Computed values

Crystal & Symmetry & Functional & Remark & Result \\
\hline
Mg2CdZnS4 & R3m & PBEsol+D3(BJ) & - & harmonic mean of the directional hole effective masses 0.552 m_e \\
Li2RbCsBr3Cl & Amm2, #38 & PBEsol & doubtful & harmonic mean of the directional hole effective masses 1.230 m_e \\
ZnCa3O4 & Cmmm, #65 & r2SCAN & doubtful & harmonic mean of the directional hole effective masses 1.221 m_e \\
Al7GaP8 & P3m1, #156 & r2SCAN & - & harmonic mean of the directional hole effective masses 0.432 m_e \\
HfSiC2 & P3m1, #156 & PBEsol+SOC & - & harmonic mean of the directional hole effective masses 0.892 m_e \\
half-Heusler RhHfAs & - & HLE17 & - & harmonic mean of the directional hole effective masses 0.217 m_e \\
CdZn2Te3 & P31m & r2SCAN+D3(BJ) & - & harmonic mean of the directional hole effective masses 0.271 m_e \\
Al4S4TeSe & Cm, #8 & HSE06+D3(BJ) & - & harmonic mean of the directional hole effective masses 0.388 m_e; VRH shear modulus G 22.30 GPa; Young's modulus E in the Hill approximation 56.35 GPa; highest zone-center phonon frequency of the computed cell 507.8 cm^-1; formation energy referenced to the C2/m phases of Al2S2Se and Al2S2Te 5.917 meV/atom; isotropic Poisson ratio (VRH) 0.263 \\
Mg4CsAs3 & P4/mmm, #123 & rSCAN & - & harmonic mean of the directional hole effective masses 1.014 m_e \\
SrAgTeCl & P4/nmm & r2SCAN & - & harmonic mean of the directional hole effective masses 0.570 m_e \\
Zn5HgO6 & C2/m & r2SCAN & doubtful: the gap is so narrow that the bands may be inverted & harmonic mean of the directional hole effective masses 0.996 m_e \\
InSc2Lu2N5 & R3m, #160 & PBEsol & - & harmonic mean of the directional hole effective masses 0.404 m_e; VRH shear modulus G 130.2 GPa; Young's modulus E in the Hill approximation 319.3 GPa; C11 388.8 GPa; C12 104.2 GPa \\